Computed values

| Compound | Symmetry | Method | Electron-phonon coupling λ with 0.05 holes per atom in r2SCAN | Logarithmic mean energy of the phonons that couple with 0.05 holes per atom in r2SCAN [meV] | Superconducting temperature by anisotropic theory with 0.05 holes per atom in r2SCAN [K] | Superconducting temperature with 0.05 holes per atom in r2SCAN [K] |
|---|---|---|---|---|---|---|
| CaZnPH | P63mc | r²SCAN | 0.31 | 23.7 | 0.1 | 0.1 |